Calculated properties

When In(Ge) (next to 1 Ge and 3 Si) in SnGeSi4 [P3m1, #156] (1 in 6) is calculated with hybrid DFT (HSE06), the DOS within ~0.4 eV of EF is 0.072 states/eV per atom.